Simulation summary

Task: estimate the DFT (LDA) result for WMoRh2 (Pmm2) (remark: doubtful: it includes the strain energy of another functional's geometry).
Answer: formation energy -0.20 eV per atom

Q: What does AM05 give for Na4BaP2 (No. 166)?
A: The formation energy is -0.52 eV per atom.

Task: estimate the DFT-r2SCAN result for Sn3Hg2PbS6 (P-31m).
Answer: formation energy -0.34 eV per atom

Q: What does DFT (LDA) give for MgCdHgSe3 (No. 8)?
A: The formation energy is -0.64 eV per atom.

Task: estimate the mBEEF result for Mo2CuRh (No. 25) (remark: doubtful: it includes the strain energy of another functional's geometry).
Answer: formation energy 0.01 eV per atom

Task: estimate the PET-OMat-S (machine-learned potential) result for Hf2ZrCo3Zn3In3 (No. 44).
Answer: formation energy -0.17 eV per atom

Task: estimate the DFT-HSE06 result for NiCu2Sn2 (No. 187).
Answer: formation energy -0.15 eV per atom

Q: What does DFT-r2SCAN give for Rb2LaBiTe4 (No. 10)?
A: The formation energy is -1.24 eV per atom.

Q: What does SevenNet-0 (machine-learned potential) give for CaMgSi2N4 (No. 82)?
A: The formation energy is -1.18 eV per atom.

Task: estimate the BEEF-vdW result for Ti3Si (No. 139).
Answer: formation energy -0.42 eV per atom

Q: What does DFT-PBEsol give for Au2SbCuIn2 (P-4m2)?
A: The formation energy is -0.03 eV per atom.

Task: estimate the PBEsol+D3(BJ) result for CdSnPAs (No. 24).
Answer: formation energy -0.02 eV per atom

Q: What does DFT-r2SCAN give for Ge2BiSbTe5 (Cm)?
A: The formation energy is -0.07 eV per atom.

Q: What does r2SCAN+SOC give for Mg2ScSn (No. 123)?
A: The formation energy is -0.41 eV per atom.

Q: What does DFT-PBEsol give for Zr2Sn (No. 140)?
A: The formation energy is -0.51 eV per atom.

Task: estimate the PET-MAD-S 1.6 (machine-learned potential) result for Ga3PAsSb (No. 156).
Answer: formation energy -0.35 eV per atom

Task: estimate the r2SCAN+SOC result for sulvanite Cu3NbTe4 (No. 215).
Answer: formation energy -0.35 eV per atom

Task: estimate the SevenNet-0 (machine-learned potential) result for W3Hg (No. 223).
Answer: formation energy 0.60 eV per atom

Q: What does mBEEF give for YTi2Ge2 (No. 139)?
A: The formation energy is -0.71 eV per atom.

Q: What does SCAN+rVV10 give for ReVS3Se (No. 156)?
A: The formation energy is -0.64 eV per atom.

Task: estimate the DFT-HSE06 result for Sn7Ge6Pb3 (Pm).
Answer: formation energy 0.11 eV per atom

Task: estimate the MACE-MPA-0+D3(BJ) (machine-learned potential) result for Ag4Sn2Se3STe2 (P1).
Answer: formation energy -0.17 eV per atom

Q: What does DFT (LDA) give for AlGa3PAsSb2 (No. 6)?
A: The formation energy is -0.21 eV per atom.

Q: What does SevenNet-0 (machine-learned potential) give for LiAg3Ge2O6 (P21)?
A: The formation energy is -1.14 eV per atom.

Task: estimate the DFT-r2SCAN result for MgTiF6 (No. 225).
Answer: formation energy -3.76 eV per atom

Q: What does DFT-r2SCAN give for CaIrSn3 (No. 107)?
A: The formation energy is -0.42 eV per atom.

Q: What does r2SCAN+rVV10 give for MnZn3O4 (No. 215)?
A: The formation energy is -1.71 eV per atom.

Task: estimate the DFT-r2SCAN result for ZnSiO3 (No. 155).
Answer: formation energy -2.26 eV per atom
As measured, ZnSiO3 (phase not stated) has a formation enthalpy of -294.6 kcal/mol (298 K).

Q: What does RPA@r2SCAN give for InGaNBi (No. 156)?
A: The formation energy is 0.17 eV per atom.

Q: What does r2SCAN+D4 give for In2AlBN4 (Amm2) (remark: doubtful: it includes the strain energy of another functional's geometry)?
A: The formation energy is -0.48 eV per atom.

Q: What does SevenNet-l3i5 (machine-learned potential) give for TaMn3Ge2C2 (No. 156)?
A: The formation energy is -0.18 eV per atom.

Task: estimate the DFT-r2SCAN result for SrCa2LaIr (P4/mmm).
Answer: formation energy -0.33 eV per atom